| compound | symmetry | system | method | remark | result |
|---|---|---|---|---|---|
| FeCoNi<sub>4</sub>S<sub>8</sub> | I-4m2 | neutral S on the Ni site, 28-atom cell | DFT (LDA) | - | density of states within about 0.4 eV of the Fermi energy 0.586 states/eV per atom |
| Zr5Pb3Te | P63/mcm | Ta substituting for Zr (8-fold site), 1 in 20 | DFT (r2SCAN) | - | density of states within about 0.4 eV of the Fermi energy 0.492 states/eV per atom |
| Rh<sub>4</sub>CuAl<sub>5</sub> | P4/mmm | - | DFT (r2SCAN) | - | density of states within about 0.4 eV of the Fermi energy 0.242 states/eV per atom |
| MgAu<sub>2</sub>Ga | P6<sub>3</sub>/mmc | In on the Ga site, 1 in 8 | DFT (r2SCAN) | - | density of states within about 0.4 eV of the Fermi energy 0.205 states/eV per atom |
| Mg<sub>4</sub>Pd<sub>5</sub>Cu | P4/mmm | - | DFT (PBEsol) | - | density of states within about 0.4 eV of the Fermi energy 0.304 states/eV per atom |
| TaRuRh<sub>2</sub> | P4/mmm | neutral Rh on the Ta site, 32-atom cell | DFT (r2SCAN) | - | density of states within about 0.4 eV of the Fermi energy 0.814 states/eV per atom |
| ZrFeMnSi₂ | I-4m2 | point defect Mo_Zr, substituted fraction x = 1/5 | DFT (PBEsol) | - | density of states within about 0.4 eV of the Fermi energy 0.723 states/eV per atom; spin polarisation near the Fermi level -31.38 %; total spin moment per cell 15.72 Bohr magnetons; largest local magnetic moment (spin contribution) 2.062 Bohr magnetons |
| ScCuGe | P-62m | - | LAK | - | density of states within about 0.4 eV of the Fermi energy 0.183 states/eV per atom |
| HfRu<sub>2</sub>Ge | Fm-3m | Pb on the Ge site, 1 in 8 | DFT (r2SCAN) | - | density of states within about 0.4 eV of the Fermi energy 0.197 states/eV per atom |
| Zr<sub>3</sub>Co<sub>8</sub>Zn | Cm | - | DFT (PBEsol) | doubtful: it relaxed to a cell whose proportions differ from the given one's by over 8% | density of states within about 0.4 eV of the Fermi energy 1.339 states/eV per atom; spin polarisation near the Fermi level -5.58 %; largest local magnetic moment (spin contribution) 0.189 Bohr magnetons |
| MnFeNi<sub>2</sub> | P4/mmm | neutral H interstitial, 32-atom cell | DFT (PBEsol) | - | density of states within about 0.4 eV of the Fermi energy 0.991 states/eV per atom; total spin moment per cell 0.000 Bohr magnetons; largest local magnetic moment (spin contribution) 2.796 Bohr magnetons |
| PtTeSe<sub>4</sub> | C2/m | As on the Se site (2-fold site), 1 in 24 | rVV10 | - | density of states within about 0.4 eV of the Fermi energy 0.377 states/eV per atom |
| CaCuBi | P6<sub>3</sub>mc | Te on the Bi site, 1 in 8 | DFT (r2SCAN) | doubtful: it relaxed to a cell whose proportions differ from the given one's by over 8% | density of states within about 0.4 eV of the Fermi energy 0.355 states/eV per atom |
| Ba<sub>2</sub>PdAu<sub>3</sub>Ga<sub>4</sub> | P-4m2 | neutral Ga vacancy (site 1 of 3), 30-atom cell | hybrid DFT (HSE06) | - | density of states within about 0.4 eV of the Fermi energy 0.477 states/eV per atom |
| Ba3RuFe2O9 | P-3m1 | - | r²SCAN+rVV10 | - | density of states within about 0.4 eV of the Fermi energy 0.194 states/eV per atom; spin polarisation near the Fermi level 34.60 %; largest local magnetic moment (spin contribution) 3.662 Bohr magnetons |
| Ta<sub>3</sub>AlC<sub>2</sub> MAX phase | - | Hf on the Ta site (3-fold site), 16.7% Hf | DFT (LDA) | - | density of states within about 0.4 eV of the Fermi energy 0.290 states/eV per atom |